DFT results

When FeCs2BrF6 (#139) (spins ferromagnetic) is calculated with DFT-HSE06, the calculated bandgap energy is 3.01 eV.
When Hg4S3Se (#156) is calculated with DFT-PBEsol, the average volume per atom is 26.4 Å³/atom.